[r²SCAN+U] Ce4Mn4O11 [Pm]: density = 6.36 g/cm3, signed distance to the hull of all other phases (positive above) = 93 meV atom⁻¹
[HSE06 hybrid DFT] TlPt2S3 [P-3m1]: computed minimum vertical gap between the valence and conduction bands = 1.59 eV, computed band-gap energy (incl. SOC) = 1.51 eV
[r2SCAN meta-GGA] Ir2 P2 Sr1 [P3₂21, no. 154], (101̄0) slab (remark: may be polar): γ_surf = 1.28 J/m2
[r2SCAN meta-GGA] La2 Li1 O6 Os1 [P2₁/c, no. 14]: net magnetization = 0.00 μB/atom
[r2SCAN meta-GGA] Ba2 Ca1 I6 [P2₁/c, no. 14]: density = 4.54 g/cm3, signed distance to the hull of all other phases (positive above) = 7 meV atom⁻¹, cohesive energy (E_coh) = 3.53 eV per atom
[r²SCAN+rVV10] Cl2 Ge1 I2 [C2/c, no. 15]: bulk modulus K = 7 GPa
[r2SCAN meta-GGA] Ba2 Bi1 Ir1 O6 [R3̄, no. 148]: density = 8.39 g/cm3, signed distance to the hull of all other phases (positive above) = 20 meV atom⁻¹, cohesive energy (E_coh) = 4.96 eV per atom
[r²SCAN, with a whole hole] C2 Si1 V5 [I4/mcm, no. 140], element: C, hole: whole: position of the first maximum in the first derivative of the full-core-hole C K-edge XAS spectrum = 283.3 eV, C K-edge first-peak energy with a full core hole = 285.6 eV, absorption cross-section at the first C K-edge peak with a full core hole = 3.413 Mb, C K-edge XAS energy at maximum intensity, E_max (FCH) = 285.6 eV
[r2SCAN meta-GGA] Ga2 Ge1 Mg1 N4 [I4̄2m, no. 121], (1 1 2) slab (remark: may be polar): γ_surf = 2.61 J/m2
[G0W0 with the Bethe-Salpeter equation (from r²SCAN)] Cs2 Hf1 O3 [Cmcm, no. 63]: computed G0W0+BSE optical gap = 5.37 eV, lowest direct exciton energy (G0W0+BSE) = 5.39 eV, computed exciton binding energy E_b accounted for in the optical band gap = 0.84 eV
[r2SCAN meta-GGA] O1 Sr2 Te1 [P4/nmm, no. 129]: enthalpy of formation = -2.51 eV per atom
[r2SCAN meta-GGA] 6R-CaGe2 [R-3m]: cell volume per atom = 23.4 A^3/atom
[r2SCAN meta-GGA] B1 N2 Na3 [P2₁/c, no. 14]: bulk modulus K = 51 GPa
[r2SCAN meta-GGA] O4 Pb1 Sn1 [Cmmm, no. 65]: density = 8.26 g/cm3, signed distance to the hull of all other phases (positive above) = 17 meV atom⁻¹, cohesive energy (E_coh) = 4.31 eV per atom
[derived from diffusion Monte Carlo on cohesion (with LDA's fixed nodes) and from the RPA on formation and cohesion (on r²SCAN's orbitals)] Li2SiO3 [Cmc21]: RPA underbinding in the cohesive energy = 0.23 eV per atom
[r²SCAN+DMFT at 600 K with a fixed double counting, paramagnetic] Fe5 Si3 Zr1 [P4/mmm, no. 123]: paramagnetic DMFT band gap = 0.0 eV, largest DMFT instantaneous on-site magnetic moment (z component) = 2.19 Bohr magnetons